When NbW2 [Fmmm, orthorhombic] is calculated with DFT-PBE, the density of states within about 0.2 eV of the Fermi level is 0.445 states/eV per atom and the mean Fermi velocity is 8.103 10⁵ m/s.